Compound  Symmetry  Functional  Remark  Energy of mixing from In2SnS5 and In2SnTe5 in the P1 structure [meV/atom]
In2SnTe3S2  No. 1  DFT (r2SCAN)  doubtful: the cell and its end members may not have kept one structure  17.25